Q: What does AM05 give for orthorhombic ordered Ba0.5Ca0.5Al2Se2Te2 (#21)?
A: The median optical transition energy is 4.833 eV.

Task: estimate the r2SCAN+rVV10 result for orthorhombic V2HfN (#65) (on the lattice of HfTi2N).
Answer: net magnetic moment μ 0.2 μ_B/atom